DFT results

| Formula | Symmetry | System | Theory | Result |
|---|---|---|---|---|
| hexagonal perovskite barium nickelate | - | -1.5% biaxial strain in the (10-10) plane | r2SCAN+rVV10 | energy relative to the unstrained structure 4.568 meV/atom; direction-averaged in-plane stress σ<sub>ip</sub> (positive for tension) -3.852 GPa |
| Sr<sub>2</sub>Ca<sub>2</sub>SbBiO | I4mm, no. 107 | +2% uniaxial strain along [001] | r²SCAN | energy relative to the unstrained structure 2.404 meV/atom; σ (uniaxial, tension positive) 1.312 GPa |